Computed values

formula & symmetry & theory & result \\
\hline
lithium bismuth oxide (Li3BiO4) & Fmmm & HSE06 & median energy of optical transitions 7.704 eV \\
Cs2MgZnAg2S4 & C222 & HSE06 & median energy of optical transitions 7.213 eV; ΔE_mix vs. Cmme CsMgAgS2 and Cmme CsZnAgS2 -1.722 meV per atom \\
Na2Sb2SeS3 & Pm & HSE06 & median energy of optical transitions 4.570 eV; ΔE_mix vs. R-3m NaSbSe2 and R-3m NaSbS2 -2.089 meV per atom \\
BiGa2AlN4 & Ama2 & PBEsol & median energy of optical transitions 4.959 eV \\
chalcopyrite CuGaS2 & I-42d & HSE06 & median energy of optical transitions 6.912 eV \\
ruthenium osmium phosphide (Ru2OsP12) & P1 & MGGAC & median energy of optical transitions 4.999 eV \\
copper silver titanium telluride (Cu2Ag2TiTe4) & C2 & revPBE0 & median energy of optical transitions 4.513 eV \\
BaSrBi2Cu2S6 & Amm2 & r²SCAN & median energy of optical transitions 4.718 eV; ΔE_mix vs. Cmcm BaBiCuS3 and Cmcm SrBiCuS3 2.656 meV per atom \\
BaN3Br & P21/m & r²SCAN & median energy of optical transitions 7.925 eV \\
PbGe2Si5 & Fmm2 & HSE06 & median energy of optical transitions 4.111 eV \\
PbSi2C3 & P3m1 & r²SCAN & median energy of optical transitions 5.944 eV \\
SiGeO4 & I-4 & HSE06 & median energy of optical transitions 14.25 eV; ΔE_mix vs. I-42d SiO2 and I-42d GeO2 9.938 meV per atom \\